Simulation summary

Q: What does r2SCAN give for BaZrPt (space group P4/nmm)?
A: The density of states N(E) averaged over approximately E_F ± 0.2 eV is 0.957 states/eV per atom, the Drude plasma energy ħω_p averaged over directions is 3.675 eV, the unscreened plasma energy in the basal plane is 4.028 eV, the c-axis Drude plasma frequency is 2.839 eV, the mean ρ_0 × λ over crystal directions is 15.34 10⁻¹⁶ Ω m² and the product of resistivity and electron mean free path in the ab plane is 12.87 10⁻¹⁶ Ω m².

Q: What does PBEsol give for W₃Mo₅ (space group P4/mmm) (in the unit cell of W₃Cr₅)?
A: The density of states N(E) averaged over approximately E_F ± 0.2 eV is 0.531 states/eV per atom.